First-principles data

[PBE0-D3(BJ)] the gas-phase reaction BMe2(NEtMe) → BMe(NEtMe) + Me: B-C bond length to the leaving ligand in the reactant = 1.586 angstrom, total WMBO to the leaving ligand = 0.99, relaxed stretching force constant of the bond being broken = 351 N/m, Q_Bader(L), L = leaving ligand, reactant geometry = -0.67 e, vertical bond dissociation energy, electronic energy only = 480 kJ/mol
[PBE0-D3(BJ)] gas-phase reaction B(tBu)3 → B(tBu)2 + tBu: B-C bond length to the leaving ligand in the reactant = 1.625 angstrom, total WMBO to the leaving ligand = 0.95, relaxed stretching force constant of the bond being broken = 275 N/m, Q_Bader(L), L = leaving ligand, reactant geometry = -0.62 e, vertical bond dissociation energy, electronic energy only = 422 kJ/mol
[PBE0-D3(BJ)] the gas-phase reaction BMe(NH2)2 → B(NH2)2 + Me: B-C bond length to the leaving ligand in the reactant = 1.581 angstrom, total WMBO to the leaving ligand = 0.98, relaxed stretching force constant of the bond being broken = 367 N/m, Q_Bader(L), L = leaving ligand, reactant geometry = -0.66 e, vertical bond dissociation energy, electronic energy only = 490 kJ/mol